| formula | symmetry | system | functional | remark | result | expt. |
|---|---|---|---|---|---|---|
| Al3PAs2 | Imm2 | in the Ga3PAs2 lattice | TPSS | - | direction-averaged hole mass mh (harmonic mean) 0.330 m_0 | - |
| ordered Cs0.5Rb0.5I | P4/mmm | - | rSCAN | doubtful | direction-averaged hole mass mh (harmonic mean) 1.167 m_0 | - |
| GaAlAsSb | I212121 | - | DFT-PBEsol | - | direction-averaged hole mass mh (harmonic mean) 0.170 m_0; GH 34.71 GPa; modulus of elasticity (Hill average) 87.52 GPa; VRH Poisson's ratio 0.261; Vickers hardness HV from an empirical formula 5.241 GPa | - |
| Zn2GaSc3O8 | R-3m | - | DFT-PBEsol | - | direction-averaged hole mass mh (harmonic mean) 1.437 m_0; GH 73.05 GPa; modulus of elasticity (Hill average) 191.0 GPa; elastic constant C11 280.9 GPa; elastic constant C12 118.7 GPa | - |
| ordered Ge0.5Si2.5N4 | Pm | biaxially strained by +2.4% in the (010) plane | DFT (LDA) | doubtful | direction-averaged hole mass mh (harmonic mean) 4.707 m_0; E_strain 19.92 meV/atom | - |
| ordered HfS1.75Se0.25 | P3m1 | - | PBE+D3(BJ) | - | direction-averaged hole mass mh (harmonic mean) 0.635 m_0; GH 27.72 GPa; modulus of elasticity (Hill average) 67.00 GPa; elastic constant C11 140.2 GPa; elastic constant C12 25.62 GPa | - |
| InAl2N3 | P-3m1 | biaxially strained by -1% in the (0001) plane | DFT (LDA) | - | direction-averaged hole mass mh (harmonic mean) 0.740 m_0 | - |
| ScMgS2I | I-4m2 | - | DFT-PBE | - | direction-averaged hole mass mh (harmonic mean) 1.022 m_0; GH 11.78 GPa; modulus of elasticity (Hill average) 32.71 GPa; elastic constant C11 53.58 GPa; elastic constant C12 45.69 GPa | - |
| ZrTi2S6 | - | sheet | vdW-DF-cx | doubtful: the gap is so narrow that the bands may be inverted | direction-averaged hole mass mh (harmonic mean) 0.166 m_0 | - |
| Hf2SrBaO6 | Fm-3m | - | DFT (LDA) | doubtful | direction-averaged hole mass mh (harmonic mean) 1.190 m_0 | - |
| Pb2ZrTiO6 | Pmm2 | - | RPBE | doubtful: it relaxed to a cell whose proportions differ from the given one's by over 8% | direction-averaged hole mass mh (harmonic mean) 0.648 m_0 | - |
| ordered Hf0.5Zr0.5S2 | P-3m1 | - | DFT-PBEsol | - | direction-averaged hole mass mh (harmonic mean) 0.630 m_0 | - |
| GaRbH4 | I-4m2 | - | DFT-PBEsol | - | direction-averaged hole mass mh (harmonic mean) 0.926 m_0 | - |
| CdPb2Se3 | P-3m1 | - | DFT-PBEsol | - | direction-averaged hole mass mh (harmonic mean) 0.286 m_0 | - |
| scheelite-type NaO4I | I41/a | -3% biaxial strain in the (001) plane | DFT (LDA) | - | direction-averaged hole mass mh (harmonic mean) 5.015 m_0 | - |
| Cd4Zn2SeTe5 | Pmm2 | +2.4% biaxial strain in (010), no Poisson relaxation | DFT-PBEsol | - | direction-averaged hole mass mh (harmonic mean) 0.121 m_0; E_strain 10.35 meV/atom; mean biaxial stress (tension positive) 2.286 GPa | - |
| 8H-ZnS | - | - | DFT-PBEsol | - | direction-averaged hole mass mh (harmonic mean) 0.388 m_0 | ZnS (wurtzite, P63mc): hole mass 0.6 m_e |
| ZrCdO3 | R3c | +1.5% [1-100] uniaxial strain | DFT-PBEsol | doubtful | direction-averaged hole mass mh (harmonic mean) 2.348 m_0 | - |
| TiZrBa2O6 | P4/mmm | - | DFT (LDA) | doubtful | direction-averaged hole mass mh (harmonic mean) 1.266 m_0 | - |
| B1 RbH | - | - | DFT (LDA) | - | direction-averaged hole mass mh (harmonic mean) 0.761 m_0 | - |
| NbInO4 | C2/m | - | DFT-PBEsol | - | direction-averaged hole mass mh (harmonic mean) 2.699 m_0 | - |
| Bi2FeAlO6 | R-3 | +1% biaxial strain in the (0001) plane | DFT-PBE | doubtful | direction-averaged hole mass mh (harmonic mean) 2.615 m_0 | - |
| Sn2Ge2Se5S3 | - | sheet, -1.2% biaxial strain in its plane | DFT-PBEsol | doubtful: the gap is so narrow that the bands may be inverted | direction-averaged hole mass mh (harmonic mean) 0.339 m_0 | - |
| Bi2Se3 | Pnma | pressure: 1.5 GPa | DFT (LDA) | doubtful | direction-averaged hole mass mh (harmonic mean) 0.332 m_0 | Bi2Se3 (R-3m) at ambient pressure: hole mass 0.25 m_e (density-of-states, from transport) |